Computed values

Zn2PtO4 in Imma by hybrid DFT (HSE06) -> computed Eg (direct) 2.75 eV, computed energy gap including spin-orbit interaction 2.44 eV
Ca2GaAlO5 in #46 by hybrid DFT (HSE06) -> computed Eg (direct) 4.56 eV, computed energy gap including spin-orbit interaction 4.56 eV
Zn3BeS4 in R3m by hybrid DFT (HSE06) -> computed Eg (direct) 3.88 eV
Ba(BF4)F in Pmn21 by hybrid DFT (HSE06) -> computed Eg (direct) 10.22 eV
WNCl3 in #2 by hybrid DFT (HSE06) -> computed Eg (direct) 2.87 eV
AgCuZnSiTe4 in #82 by hybrid DFT (HSE06) -> computed Eg (direct) 0.98 eV
K2SnTe2 in Cmc21 by hybrid DFT (HSE06) -> computed Eg (direct) 1.76 eV, computed energy gap including spin-orbit interaction 1.55 eV
Li2HgSiO4 in #31 by hybrid DFT (HSE06) -> computed Eg (direct) 3.63 eV, computed energy gap including spin-orbit interaction 2.99 eV
La11Ga20SbO48 in F222 by hybrid DFT (HSE06) -> computed Eg (direct) 3.75 eV, computed energy gap including spin-orbit interaction 3.66 eV, calculated density 6.28 g/cc, ΔE vs. competing phases 18 meV per atom
Gd3Y5O12 in #1 by hybrid DFT (HSE06) -> computed Eg (direct) 5.44 eV
BeP2 in #141 by hybrid DFT (HSE06) -> computed Eg (direct) 0.38 eV
Na7Al2Sb5 in #11 by hybrid DFT (HSE06) -> computed Eg (direct) 0.92 eV
K2GeTe4 in #14 by hybrid DFT (HSE06) -> computed Eg (direct) 1.83 eV, computed energy gap including spin-orbit interaction 1.64 eV
MgF2 in #60 by hybrid DFT (HSE06) -> computed Eg (direct) 9.66 eV [experiment: MgF2 (P42/mnm): band gap 12.0 eV]
Sr2V3O9 in #9 by DFT (r2SCAN) -> computed Eg (direct) 1.07 eV
pyrochlore Lu2Sn2O7 by hybrid DFT (HSE06) -> computed Eg (direct) 4.47 eV